DFT results

crystal; symmetry; functional; remark; formation energy referenced to the P4/mmm phases of BaSrBi₆ and BaSrSb₆ [meV per atom]
BaBi₅SbSr; P4/mmm, tetragonal; r2SCAN meta-GGA; doubtful: it includes the strain energy of another functional's geometry; -5.740
BaBiSb₅Sr; P4/mmm, tetragonal; LDA (VWN); doubtful: it includes the strain energy of another functional's geometry; 0.449